First-principles data

CrSn4 (space group No. 229) | AM05 | volume 24 Å³/atom